YPd2Ge2 [I4/mmm, no. 139]
functional: r²SCAN
formation energy from the elements: -0.85 eV/atom

LaLiAuAg [R3m, no. 160]
functional: GGA-PBEsol
formation energy from the elements: -0.35 eV/atom

Ti3In3Al2 [P-62m, no. 189]
functional: r²SCAN+SOC
formation energy from the elements: -0.27 eV/atom

ordered AlAs0.6Sb0.4 [R3m, no. 160]
functional: rev-vdW-DF2
remark: doubtful: it includes the strain energy of another functional's geometry
formation energy from the elements: -0.33 eV/atom

BaSrCaWO6 [Cm, no. 8]
functional: HSE
formation energy from the elements: -2.84 eV/atom

W2GaP [P4mm]
functional: GGA-PBEsol
formation energy from the elements: -0.15 eV/atom

CdHgZn3Se5 [Imm2]
functional: AM05
remark: doubtful: it includes the strain energy of another functional's geometry
formation energy from the elements: -0.55 eV/atom

GeS2 [P2_1/c, no. 14]
functional: SevenNet-l3i5+D3(BJ) (machine-learned potential)
formation energy from the elements: -0.41 eV/atom
lab value: GeS2 (phase not stated): formation enthalpy = -125.4 kJ/mol (298 K)

K2CdSnBi2 [P3m1, no. 156]
functional: optB86b-vdW
formation energy from the elements: -0.23 eV/atom

CaMg3AsSe2Cl [Immm, no. 71]
functional: WC
remark: doubtful: it includes the strain energy of another functional's geometry
formation energy from the elements: -1.31 eV/atom

CdSc3Ag2 [P4/mmm, no. 123]
functional: GGA-PBEsol
formation energy from the elements: -0.31 eV/atom

In4N3P [Cm, no. 8]
functional: r²SCAN
formation energy from the elements: -0.06 eV/atom